WRu2Si (P4/mmm) by PBEsol -> bulk modulus B_0 312 GPa
Zr6AlGaSe2 (Amm2) by r2SCAN -> bulk modulus B_0 112 GPa